fluorinated β-Ga2O3(010), with 11.6 F per nm², reaction Ga* + 3 F* + CH4(g) → Ga vacancy + GaF2(CH3)(g) + HF(g) at a top Ga atom (originally bonded to 3 F and 2 O), 1.37 nm² cell | ωB97M-V//r2SCAN+rVV10 (remark: r2SCAN+rVV10 missed its lab check on which materials etch; the surface is metastable, as it has a lower form) | ΔE_overall per atom removed: 5.39 eV
pristine surface of amorphous InGaZnO₄, surface Ga atom (bonded to 4 O, and to N of the adsorbate; 2.0 Å below the adsorbate-free surface's top heavy atom) beside intact adsorbed Sn(NMe2)4, adsorbate coverage of 0.86 per nm² | PBEsol ΔSCF on r2SCAN+rVV10 geometries (remark: its lab check passed, but had no case like this; one small patch, and a learned potential made the glass) | Ga 2p3/2 chemical shift referenced to the substrate's own Ga 2p3/2 line: 0.15 eV